Simulation summary

## V_O near the a-SiO<sub>2</sub>/β-Ga<sub>2</sub>O<sub>3</sub>(-201) interface, 1.0 Å into the β-Ga2O3 from interface 1, at a site bonded to 3 Ga + 1 Si
DFT (r2SCAN) results
remark: one site in one model; shallow levels aren't counted
ground-state charge q at the p-type limit (E<sub>F</sub> = VBM) of β-Ga<sub>2</sub>O<sub>3</sub>: 2 e
lowest-formation-energy charge state, E<sub>F</sub> at CBM of β-Ga<sub>2</sub>O<sub>3</sub>: 0.00 e

## W on Ga's site near the interface of amorphous Al2O3 on β-Ga2O3(-201), β-Ga<sub>2</sub>O<sub>3</sub>, 7.0 Å from interface 1
DFT (r2SCAN) results
remark: one site in one model; shallow levels aren't counted
ground-state charge q at the p-type limit (E<sub>F</sub> = VBM) of β-Ga<sub>2</sub>O<sub>3</sub>: 3 e
lowest-formation-energy charge state, E<sub>F</sub> at CBM of β-Ga<sub>2</sub>O<sub>3</sub>: 1 e